Computed values

Task: estimate the PBEsol result for Li$_4$Fe$_3$CoO$_8$ (space group C2/m).
Answer: lattice parameter along the a axis 10.06 Å, unit-cell parameter b 5.578 Å and unit-cell edge length c 4.909 Å

Q: What does r²SCAN give for MgCd$_6$Se$_6$Te (space group R3m)?
A: The lattice parameter along the a axis is 4.369 Å and the unit-cell edge length c is 74.81 Å.

Task: estimate the r²SCAN result for Ra$_2$LaOsO$_6$ (space group Fm$\bar{3}$m) (remark: not the ground state).
Answer: lattice parameter along the a axis 8.675 Å

Task: estimate the r²SCAN result for Mo substituting for Ti (MoTi) in Ti$_3$Ni (space group Pm$\bar{3}$n) (1 out of 24).
Answer: lattice parameter along the a axis 4.912 Å, avg. dopant–NN distance (14 neighbors) 2.844 Å and relative change in volume per atom -0.289 %

Task: estimate the r²SCAN result for Lu substituting for Ca in CaCrF5 (space group C2/c) (1 in 4).
Answer: lattice parameter along the a axis 8.969 Å, unit-cell parameter b 6.419 Å, unit-cell edge length c 7.639 Å, avg. dopant–NN distance (7 neighbors) 2.207 Å and relative change in volume per atom 0.778 %

Task: estimate the r²SCAN result for Ti$_4$CP$_2$N (space group P$\bar{3}$m1).
Answer: lattice parameter along the a axis 3.173 Å, unit-cell edge length c 11.34 Å, crystallographic density D$_x$ 4.690 g/cm^3, avg. NN distance r$_{NN}$ 2.240 Å and minimum nearest-neighbour distance 2.147 Å

Task: estimate the PBEsol result for Y substituting for Ag in Ag2ZnSnS4 (space group I-42m) (1 in 8).
Answer: lattice parameter along the a axis 5.564 Å, unit-cell edge length c 11.87 Å, avg. dopant–NN distance (4 neighbors) 2.602 Å and relative change in volume per atom 3.211 %

Task: estimate the r²SCAN result for Ga substituting for Al (GaAl) in ZrCuAl$_2$ (space group P4/mmm) (1 out of 16).
Answer: lattice parameter along the a axis 4.043 Å, unit-cell edge length c 3.966 Å, avg. dopant–NN distance (12 neighbors) 2.852 Å and relative change in volume per atom -0.089 %